DFT results

Formula, Case, Functional, Remark, Change in conduction band offset at the top electrode relative to the stoichiometric interface [eV]
"MFM capacitor at V = 0 (film: Pca21 Hf0.5Zr0.5O2 (001), both electrodes: Mo (110))", "8 cation planes thick, ordered alloy, bcc Mo strained to fit the film, abrupt single-domain model, polarization counted from cubic fluorite, with Zr in place of all the outermost cations at its top interface, polarized toward the top interface", RPBE on r2SCAN+rVV10 geometries, not checked against measurements, 0.66
a shorted capacitor of polar (Pca21) Hf0.5Zr0.5O2 (111) between Pt(111) electrodes, "6 cation planes thick, ordered alloy, fcc Pt strained to fit the film, abrupt single-domain model, polarization counted from cubic fluorite, with La in place of all the outermost cations and 1/2 O removed for each outermost cation at its top interface, polarized toward the top interface", LDA on r2SCAN+rVV10 geometries, not checked against measurements; an electrode reconstructed; an electrode reconstructed in the reference capacitor, 0.54